Calculated properties

| compound | system | method | remark | result |
|---|---|---|---|---|
| wurtzite AlN co-doped with Ca (16.7% of cation sites) and Si (16.7% of cation sites) | (0001) thin film, in-plane biaxial strain -3%, one Al32Ca8Si8N48 quasirandom supercell, homogeneous ferroelectric switching along the path through the planar h-BN-like configuration | r2SCAN+rVV10 | - | mean travel of the anions relative to the cations 1.294 Å; effective charge of an anion over its travel -2.91 e |
| Ta impurity at the Σ7 (321)[-111] symmetric tilt grain boundary of face-centered cubic Cu | solute on the roomiest Cu site, 0.96 nm² of boundary per solute atom | DFT (r2SCAN) | this method missed its lab check | segregation energy from a substitutional site in bulk Cu (negative if bound) -0.78 eV |